Calculated properties

According to r2SCAN+rVV10, NaSbCl2F4 in P-1 has a V/N of 20.4 A^3/atom.
At the r2SCAN+rVV10 level, RaBe2O3 in No. 146 shows a V/N of 12.8 A^3/atom.